First-principles data

| formula | system | theory | remark | EB(Bi 4f7/2) (E_vac = 0, calibrated to one experimental line) [eV] |
|---|---|---|---|---|
| gaseous tris(tert-butoxo)bismuth (Bi(OtBu)3) | Bi atom (bonded to 3 O), isolated, in vacuum | r2SCAN ΔSCF on r2SCAN+rVV10 geometries | its lab check passed, but lacked some of these elements; its calibration, in a metal, may not carry over | 164.57 |